Simulation summary

compound & symmetry & system & method & remark & result \\
\hline
tetragonal ordered AlP$_{0.5}$As$_{0.5}$ & P$\bar{4}$m2 & point defect Te$_\text{P}$, 1 out of 8 & GGA-PBE & doubtful & substitution energy E$_{sub}$ 1.48 eV \\
rhombohedral Co$_3$NiSi$_4$ & R3 & point defect Al$_\text{Si}$ (next to 6 Co, 1 Ni and 6 Si), doped with 25% aluminum & SCAN & doubtful: the average over energy may be far from the value at the Fermi level itself, and can even change the other way & near-Fermi-level density of states (DOS, window half-width ≈ 0.4 eV) 0.400 states/eV per atom \\
TaNbSe8 & P422 & (100) surface, 11.8 Å film & GGA-PBEsol & - & surface energy σ 0.17 J m⁻² \\
Sc2Ge2SeS4 & P3m1 & - & rVV10 & - & E$_f$ -1.21 eV per atom \\
beta-MoB(001) & Cmcm & slab thickness = 9.2 Å & GGA-PBEsol & - & average distance from each atom to its closest neighbor 2.035 Å; extent of the slab's atomic coordinates along the surface normal 7.606 Å; separation of the closest pair of atoms 1.788 Å \\
monoclinic ordered ZnGeAs$_{0.5}$P$_{1.5}$ & C2 & - & SevenNet-l3i5 (machine-learned potential) & - & G$_{VRH}$ 28.29 GPa; Young's modulus E in the Hill approximation 74.70 GPa; Γ-point frequency of the computational cell's topmost phonon branch 328.3 cm⁻¹; mixing energy relative to ZnGeP$_2$ and ZnGeAs$_2$ in the I$\bar{4}$2d structure -1.258 meV/atom; ν (Hill average) 0.320; polycrystalline longitudinal sound velocity 4.964 km/s \\
monoclinic AlIn$_2$B$_3$N$_6$ & Cm & - & MACE-MPA-0 (machine-learned potential) & - & volume 11.2 Å^3/atom \\
orthorhombic ordered Hf$_{0.25}$Zr$_{0.25}$Ti$_{0.5}$O$_2$ & Pmm2 & neutral point defect Hf$_\text{Ti}$ (site 2 of 2), simulation box of 24 atoms & HSE & - & calculated widest DOS gap near the Fermi level E$_F$ 3.671 eV; calculated E$_{LUMO}$ − E$_{HOMO}$ 3.671 eV \\
3R-WS2 & R3m & sheet, 5 layers & PBE+D3(BJ) & - & energy of cleavage 0.58 J m⁻² \\
WMoO6 & Imma & - & HSE06@PBE & - & calculated energy band gap 1.83 eV \\
cubic ordered KBr$_{0.25}$Cl$_{0.75}$ & Pm$\bar{3}$m & - & GGA-PBEsol & - & ρ 2.244 g/cm^3; average distance from each atom to its closest neighbor 3.165 Å; unit-cell edge length a 6.330 Å; Cl–neighbour distance averaged over the 6 closest atoms 3.165 Å; Br–neighbour distance averaged over the 6 closest atoms 3.165 Å \\
H-LaBO3 & P21/m & (010) surface, 10.3 Å film & PW91 & - & CBM depth below vacuum 2.59 eV \\